DFT results

- 4H-carborundum, point defect Ge_C, 4H polytype, hexagonal C site, neutral charge state, defect concentration 1 × 10²⁰ cm⁻³, T = 300 K, within the RTA: HSE06 (partly with r2SCAN force constants) + T-matrix and Boltzmann transport (remark: the same calculation in r2SCAN missed its lab check) 50% accumulation frequency of the lattice thermal conductivity 2.6 THz, phonon mean-free-path threshold below which 50% of heat conduction occurs 1700 nm
- amorphous indium gallium zinc oxide with an atomic ratio of In:Ga:Zn = 1:3:6, Zn atom (bonded to 4 O; 3.42 Å from the defect) at an O vacancy holding one H (charge +1; as H on metal; the missing O was bonded to 2 Ga and 2 Zn; nearest metals Ga at 1.9 Å, Zn at 2.1 Å, Zn at 2.5 Å, Ga at 3.0 Å and Zn at 3.1 Å): r²SCAN (remark: not checked against measurements; a learned potential made the glass; without the cell's charged background, about 0.2 eV higher per unit of positive charge; with the core hole its sign may differ) Zn 1s XPS binding energy shift (initial-state approximation) referenced to the mean of all Zn sites in the defect-free film -0.85 eV, defect-induced initial-state shift in the Zn 1s binding energy of the same atom 0.00 eV
- the reaction SiH* → H* + Si* on Si-terminated C49-TiSi2(021) (axes a < c < b): rev-vdW-DF2 (remark: this method missed its lab check) transition-state energy relative to the adsorbed reactant 0.42 eV
- wurtzite gallium(III) nitride (No. 186), point defect K_Ga, -2 charge state, 1 × 10²⁰ defects per cm³, at 300 K within the relaxation time approximation, excluding scattering by free carriers: r2SCAN + T-matrix and Boltzmann transport (remark: this method missed its lab check on dopants that give free carriers; the defect's scattering is probably a little low) 50% accumulation frequency of the lattice thermal conductivity 2.0 THz, phonon mean-free-path threshold below which 50% of heat conduction occurs 540 nm
- interstitial F in amorphous InGaZnO4 of low density (5.53 g/cm³), at a site where it rests at charge -1 as a fluoride ion, with F bonded to Ga at 2.01 Å, In at 2.26 Å, Fermi level at the conduction band minimum, against ½F2: HSE (remark: a learned potential made the glass; not checked against measurements; one site in one model) defect formation energy, q = -1 -3.31 eV
- reaction Sc(CH3NC(CH3)NCH2)* → Sc* + CH3NC(CH3)NCH2* on Sc/Si-terminated ScSi(010) (axes c < a < b): optB88-vdW//rev-vdW-DF2 (remark: the same calculation in rev-vdW-DF2 missed its lab check; the program warned about an electronic state) transition-state energy relative to the adsorbed reactant 1.59 eV
- orthorhombic disilicon dinitride oxide (Si2N2O) (No. 36), point defect Sn_i, lowest-energy structure on the migration pathway: r²SCAN (remark: not checked against measurements) P_min (q = 0), lowest principal value of the elastic dipole tensor Pij (P > 0 for expansion) 8.8 eV, median of the three elastic dipole tensor eigenvalues for the defect with charge 0 (positive when the crystal tends to expand) 13.1 eV, highest principal component of the elastic dipole tensor, P_max (charge state 0, positive for expansion of the host) 17.1 eV
- A-lanthanum(III) oxide, point defect Mn_La, net magnetization 3 μB (q = +1), 4 μB (q = 0), metastable geometry for q = 0: HSE (remark: one charge is never the lowest (negative U)) trap level Et − Ev (0/+) 1.68 eV, trap depth Ec − Et (0/+) 3.56 eV
- the reaction CHCCHC* → 2 CHC* on Ru(10-15): harmonic transition-state theory on rev-vdW-DF2 (remark: this method missed its lab check on barriers) log10 k_fwd (s⁻¹) at 200 °C 4.2, log10 k_fwd (s⁻¹) at 300 °C 5.8, log10 k_fwd (s⁻¹) at 400 °C 7.0, log10 of the reverse rate constant in s⁻¹ at 300 °C, per site at unit coverages -4.5
- Gd-doped layered hexagonal GaN (16.7% of cation sites, layers held flat), +1% biaxial strain relative to the wurtzite phase's (0001) plane, one Ga40Gd8N48 SQS cell: DFT-LDA (remark: not checked against measurements) relative energy (wurtzite film = 0) 410.1 meV per formula unit
- HfCp(NMe2)3 adsorbed on amorphous SiO2 with 4.1 F per nm², coverage 0.69 per nm², intact: r2SCAN+rVV10 (remark: one small patch, and a learned potential made the glass; the surface is metastable, as it has a lower form) slab deformation energy 2.79 eV, molecular deformation energy on adsorption 1.42 eV, ΔE_int of the deformed adsorbate and slab -5.33 eV, nonlocal dispersion contribution to the adsorption energy -0.72 eV
- NH3 overlayer on IrAl(110) with both Al and Ir exposed, lateral cell area: 1.02 nm²: r2SCAN+rVV10//rev-vdW-DF2 (remark: not checked against measurements) E_ads per adsorbate at 1.0 nm⁻² (average, negative = bound) -1.01 eV, E_ads per adsorbate at 2.0 nm⁻² (average, negative = bound) -0.97 eV, E_ads per adsorbate at 2.9 nm⁻² (average, negative = bound) -0.89 eV, E_ads per adsorbate at 3.9 nm⁻² (average, negative = bound) -0.81 eV, E_ads per adsorbate at 4.9 nm⁻² (average, negative = bound) -0.72 eV, E_ads per adsorbate at 5.9 nm⁻² (average, negative = bound) -0.62 eV
- amorphous indium gallium zinc oxide with an atomic ratio of In:Ga:Zn = 1:3:2, Zn atom (bonded to 4 O; 3.07 Å from the defect) at an O vacancy holding two H (charge +2; as one H on metal and a hydroxyl; the missing O was bonded to 1 In, 1 Ga and 2 Zn; nearest metals Ga at 1.7 Å, Zn at 2.1 Å, Zn at 2.3 Å, In at 2.8 Å and Ga at 3.5 Å): r²SCAN (remark: such values missed their lab check; a learned potential made the glass) ⁶⁷Zn C_Q 32.8 MHz, η (EFG) 0.65
- gas-phase reaction Cu(hfac)(PMe3) → Cu(hfac) + PMe3, hfac: hexafluoroacetylacetonato: CCSD(T)//PBE0-D3(BJ) DH_298 (bond dissociation enthalpy) 194.2 kJ mol⁻¹
- the gas-phase reaction cyclo[C(CH(CH3)2)CH2CH2CH(CH3)CH2CH] → cyclo[C(CH(CH3)2)CH2CH2CH(CH3)CHCH] + H: ωB97M-V//PBE0-D3(BJ) (remark: not checked against measurements) reaction enthalpy at 298 K 349.3 kJ mol⁻¹
- gas-phase reaction Ru(cyclo[CHCHCHCHN])(EtCp) + Si(OH)(OSiH3)3 → Ru(EtCp)(OH) + Si(OSiH3)3(cyclo[NCHCHCHCH]), second reactant: a molecular model of a lone silanol; surface modeled: silica: ωB97M-V//ωB97X-D3(BJ) (remark: not checked against measurements) enthalpy of reaction at 298 K 220.4 kJ mol⁻¹, reaction free energy ΔG at 100 °C and 1 bar 214.3 kJ mol⁻¹, reaction free energy ΔG at 200 °C and 1 bar 213.3 kJ mol⁻¹, reaction free energy ΔG at 300 °C and 1 bar 212.4 kJ mol⁻¹, reaction free energy ΔG at 400 °C and 1 bar 211.6 kJ mol⁻¹
- substitutional La_Si in the a-SiO2-based stack between Mo(110) electrodes, O excess 1.8 nm⁻², site in the amorphous SiO2 film with 4 O bonds, 7.2 Å from the electrode's outermost plane at interface 1, 8.9×10¹³ cm⁻²: HSE (remark: one site in one model; includes a wider rearrangement of the stack; a hybrid's energy for a metal is a doubtful reference; not checked against measurements) formation energy at the electrode's Fermi level (against double hcp La and Si) -1.22 eV
- reaction of H3PO4(aq) with the low-k SiOCH model cluster Si(OSiH3)3-CH3 that cleaves the Si–C bond, 3 additional explicit H₂O, etchant at 1 mol L⁻¹, alternative pathway (associative) rather than the lowest found: r2SCAN-D4/SMD//B3LYP-D4 (remark: this method missed its lab check) Gibbs free energy of activation ΔG‡ at 25 °C for the greatest climb from the reactants or any previously reached minimum 181.8 kJ mol⁻¹
- the reaction SiIOH* → OH* + SiI* on Si-terminated tetragonal MoSi2(112): optB88-vdW//rev-vdW-DF2 (remark: not checked against measurements; the surface itself rearranges) reaction energy with each species adsorbed separately -0.16 eV
- clean TiN(100) surface, reaction [C2H6N]* + Ru(EtCp)2 → EtCp* + [C2H6N]Ru(EtCp) (Ru(EtCp)2 = bis(ethylcyclopentadienyl)ruthenium) at a full inhibitor layer of bis(dimethylamino)dimethylsilane (bound by SiMe2(NMe2)2 → SiC4H12N* + C2H6N*; 1.1 per nm²), less one molecule per cell,, slab cell with a surface area of 1.78 nm²: r2SCAN+rVV10 (remark: not checked against measurements; from a constrained structure, not a true saddle) ΔETS (vs. separated reactants) 1.67 eV, activation barrier from the adsorbed state 2.80 eV
- cleavage of free WCl(NH2)⁺ into W(NH2) and Cl with the charge retained on the Cl fragment: ωB97M-V//ωB97X-D3(BJ) (remark: not checked against measurements; a ground state's spin is unsure) 0 K dissociation energy 10.21 eV
- exchange reaction NbI5(g) + SiH2Cl2(g) → NbClI4(g) + SiH2ClI(g): ωB97X-D3(BJ) entropy of reaction at 298 K and 1 bar 15.0 J/(mol K), ZPE contribution to the enthalpy of reaction -0.4 kJ mol⁻¹
- Mo(110) surface with a 1/2 ML (2×1) oxygen overlayer in threefold sites, C atom (bonded to 3 H and N; C-N 1.45 Å) of intact adsorbed HfCp(NMe2)3, θ = 0.89 nm⁻²: RPBE ΔSCF on r2SCAN+rVV10 geometries (remark: its lab check passed, but had no case like this; at best metastable, as a reacted form is lower; the hole is probably overscreened in this small cell) C 1s core-level binding energy relative to EF (calibrated against one experimental peak) 285.16 eV
- non-crystalline HfO2 with 6.7 surface OH groups per square nanometer, HfCl4 adsorbed on a full inhibitor layer of 2,2,6,6-tetramethyl-3,5-heptanedione (enol) (bound by Hthd + OH* → C11H19O2* + H2O; 1.7 per nm²), less one molecule per cell,, surface cell area 1.19 nm², p = 10 Pa: transition-state theory on rev-vdW-DF2//r2SCAN+rVV10 (remark: not checked against measurements; one patch of a glass that a learned potential made; with estimated vibrations) log10(equilibrium coverage) of the molecularly adsorbed species at 250 °C, as a fraction of sites and with reactions neglected 0.0